First-principles data

| crystal | space group | case | theory | result |
|---|---|---|---|---|
| Zr2Ga3 | Fdd2 | partner: Cu(001), face: (1 0 1) | DFT-r2SCAN | W_adh with Cu(001) (DFT, r²SCAN) 2.68 J/m^2; wetting ratio Wad/2γ with Cu(001) (r²SCAN) 0.766 |
| hexagonal Zr5Ir3 | P6_3/mcm | - | DFT-r2SCAN | W_adh with Cu(001) (DFT, r²SCAN) 2.99 J/m^2; wetting ratio Wad/2γ with Cu(001) (r²SCAN) 0.857 |
| orthorhombic ScAlSi | Cmcm | - | DFT-r2SCAN | W_adh with Cu(001) (DFT, r²SCAN) 2.24 J/m^2 |
| TiTc | Pm-3m | - | DFT-r2SCAN | W_adh with Cu(001) (DFT, r²SCAN) 3.59 J/m^2 |
| cubic Ti3NbC4 | Pm-3m | - | DFT-r2SCAN | W_adh with Cu(001) (DFT, r²SCAN) 1.93 J/m^2 |
| orthorhombic Ti6InSb | Amm2 | partner: Cu(001) | DFT-r2SCAN | W_adh with Cu(001) (DFT, r²SCAN) 2.75 J/m^2; wetting ratio Wad/2γ with Cu(001) (r²SCAN) 0.786 |
| tetragonal ScTiAs | P4/nmm | - | DFT-r2SCAN | W_adh with Cu(001) (DFT, r²SCAN) 1.98 J/m^2; r²SCAN-calculated excess energy per unit area of the interface with Cu(001) 0.94 J/m^2; wetting ratio Wad/2γ with Cu(001) (r²SCAN) 0.566 |
| FeB-type TiSi | Pnma | - | DFT-r2SCAN | W_adh with Cu(001) (DFT, r²SCAN) 2.68 J/m^2 |